Computed values

PdSeTe [P3m1]
functional: r2SCAN+rVV10
density of states within about 0.2 eV of the Fermi energy: 0.413 states/eV per atom
avg. Fermi velocity v_F: 6.166 10⁵ m/s